First-principles data

HSE06 gives ScCo2Ga2 (space group I4/mmm) a calculated band gap E_g of 0.00 eV.